Calculated properties

rev-vdW-DF2 run on AlHBr adsorbate on Mo(110) (remark: a bond is so stretched that an adsorbate may be little more than its pieces; some starts fell apart, so it may be short-lived) finished: nearest-neighbour Al_ads–Mo_surf distance = 2.61 Å, nearest-neighbour Br_ads–Mo_surf distance = 2.67 Å, length of the Al–H bond in the adsorbed state = 1.59 Å